NiAg2Cu4 [I4mm, #107] was studied in MACE-MPA-0 (machine-learned potential), where its C44 equals 66.21 GPa, its Poisson's ratio νH in the Hill approximation equals 0.385, its longitudinal sound velocity vl (polycrystalline) equals 4.057 km/s, its polycrystalline shear wave velocity equals 1.752 km/s and its Debye temperature ΘD from the average sound velocity equals 246.9 K.
Cobalt-site vanadium in Mn2CoGa [F-43m, #216] (1-in-8 replacement) was studied in DFT-r2SCAN (remark: doubtful: the average over energy may be far from the value at the Fermi level itself, and can even change the other way), where its D(E) averaged from about 0.4 eV below to about 0.4 eV above EF equals 0.431 states/eV per atom and its spin polarization near EF equals 2.29 %.
Within AM05, Ta substituting for Y in CaYPd4Al2 [P-6m2] (1 in 4) is found to have a D(E) averaged from about 0.4 eV below to about 0.4 eV above EF of 0.532 states/eV per atom.
Neutral antisite yttrium on the scandium sublattice in Y3ScO6 [Cmc21, #36] (40-site supercell, all Δμ = 0 relative to the elemental phases) was studied in TM (remark: doubtful: it includes the strain energy of another functional's geometry), where its defect formation enthalpy ΔHf equals 0.3 eV.
Within PBEsol+DMFT, Mn4OsGe [Cmmm, #65] is found to have a calculated band gap Eg of 0.0 eV.
tavorite VPO4F was studied in DFT-PBEsol, where its largest local magnetic moment (spin contribution) equals 0.838 μ_B.
The (001) facet of Ba8AuIn2 [C2/m, #12] (15.1 Å thick) was studied in DFT-r2SCAN (remark: doubtful: the cells may differ in a second way, such as a distortion that only some of them made, so their differences needn't come from the stated change), where its workfunction equals 2.2 eV.
Gallium-site tin in Nb10Ga6C [P-31m, #162] (1-in-12 replacement) was studied in DFT-PBEsol, where its D(E) averaged from about 0.4 eV below to about 0.4 eV above EF equals 0.530 states/eV per atom.
Within rVV10, a neutral vacant strontium site in SrCuGaN [P4/nmm, #129] (supercell size: 32 atoms) is found to have a D(E) averaged from about 0.4 eV below to about 0.4 eV above EF of 0.253 states/eV per atom.
Within DFT-r2SCAN, the (110) facet of NbAu4 [I4/m, #87] (4.5 Å thick) is found to have an average nearest-neighbor distance of 2.757 Å, a film thickness t from the outermost nuclear positions of 3.386 Å and a minimum interatomic distance of 2.742 Å.
A neutral vacant chromium site in CrPt6Au [P4/mmm, #123] (supercell size: 32 atoms) was studied in DFT-r2SCAN (remark: doubtful), where its total magnetic moment per cell equals 8.363 μ_B.
Magnesium-site cadmium in Mg2Fe3Sn [R-3m, #166] (1-in-8 replacement) was studied in DFT-PBEsol, where its D(E) averaged from about 0.4 eV below to about 0.4 eV above EF equals 0.870 states/eV per atom, its spin polarization near EF equals -48.41 %, its total magnetic moment per cell equals 24.64 μ_B and its largest local magnetic moment (spin contribution) equals 2.161 μ_B.
Within MS1, a neutral vacant molybdenum site in V2Mo [Fd-3m, #227] (24-atom host supercell, Mo-rich regime) is found to have a defect formation enthalpy ΔHf of 5.4 eV.
Within PBEsol+DMFT, the (110) facet of NbRh2Al3 [P4/mmm, #123] (6.2 Å thick) is found to have a calculated band gap Eg of 0.0 eV.
Within DFT-r2SCAN, a neutral vacant phosphorus site (site 3 of 3) in In4NP3 [P3m1, #156] (supercell size: 32 atoms) is found to have a calculated E_LUMO − E_HOMO of 0.000 eV.
Within PET-OMAD-S+D3(BJ) (machine-learned potential), Al4SnSiSe2 [I-4, #82] is found to have an arithmetic mean of the Voigt and Reuss shear moduli of 25.23 GPa, a VRH Young's modulus of 66.19 GPa, a highest Γ-point phonon frequency of the simulation cell of 438.3 cm-1, an Al2SiSe–Al2SnSe mixing energy (I-42d endmembers as reference) of 11.14 meV atom⁻¹, a Poisson's ratio νH in the Hill approximation of 0.312 and a longitudinal sound velocity vl (polycrystalline) of 5.103 km/s.